| crystal | space group | method | result |
|---|---|---|---|
| V6PdAs | Pm-3 | r2SCAN | nearest neighbours (V–V) 2.36 Å; nearest neighbours (V–As) 2.65 Å; nearest neighbours (V–Pd) 2.66 Å |
| C17H16Cl3N3O | P-1 | r2SCAN+rVV10 | nearest neighbours (H–N) 1.02 Å; nearest neighbours (C–H) 1.08 Å; nearest neighbours (O–N) 1.29 Å; nearest neighbours (C–N) 1.30 Å; nearest neighbours (C–C) 1.38 Å; nearest neighbours (C–Cl) 1.74 Å |
| TiPd | P4/mmm | r2SCAN | nearest neighbours (Ti–Pd) 2.78 Å |
| MgZr6Zn | Pm-3 | r2SCAN | nearest neighbours (Zr–Zr) 2.74 Å; nearest neighbours (Zr–Zn) 3.10 Å; nearest neighbours (Mg–Zr) 3.12 Å |
| MnRu3 | P63/mmc | r2SCAN | nearest neighbours (Mn–Ru) 2.65 Å |
| Li3Rh2NpS6 | C2/m | r2SCAN | nearest neighbours (Rh–S) 2.42 Å; nearest neighbours (Li–S) 2.46 Å; nearest neighbours (Np–S) 2.71 Å |
| C14H14F2N2NiO10S2 | P-1 | r2SCAN+rVV10 | nearest neighbours (O–S) 1.45 Å; nearest neighbours (Ni–O) 2.04 Å |
| KLaCdBr6 | P-31c | r2SCAN+rVV10 | nearest neighbours (Cd–Br) 2.78 Å; nearest neighbours (La–Br) 2.95 Å; nearest neighbours (K–Br) 3.23 Å |
| Au4In3Ga | P2/c | r2SCAN | nearest neighbours (Au–Ga) 2.66 Å; nearest neighbours (Au–In) 2.77 Å |
| CuGaAlO4 | P4122 | r2SCAN | nearest neighbours (Ga–O) 1.84 Å; nearest neighbours (Al–O) 1.85 Å; nearest neighbours (Cu–O) 1.96 Å |
| barium nitridoborate | Immm | r2SCAN | nearest neighbours (B–N) 1.34 Å; nearest neighbours (Ba–N) 2.83 Å; nearest neighbours (Ba–B) 2.85 Å |
| CsVIO6 | P312 | r2SCAN | nearest neighbours (I–O) 1.90 Å; nearest neighbours (V–O) 1.93 Å; nearest neighbours (Cs–O) 3.08 Å |
| Ba8RhAu2Sn | P2/m | r2SCAN | nearest neighbours (Ba–Rh) 3.03 Å; nearest neighbours (Ba–Au) 3.31 Å; nearest neighbours (Ba–Sn) 3.39 Å |
| C16H13BrN2O4S | P-1 | r2SCAN+rVV10 | nearest neighbours (C–Br) 1.89 Å |
| RbCoRhS3 | P21/m | r2SCAN | nearest neighbours (Co–S) 2.23 Å; nearest neighbours (Rh–S) 2.36 Å; nearest neighbours (Rb–S) 3.28 Å |
| Sr4Mn3O10 | I4/mmm | r2SCAN+U | nearest neighbours (Mn–O) 1.90 Å; nearest neighbours (Sr–O) 2.51 Å |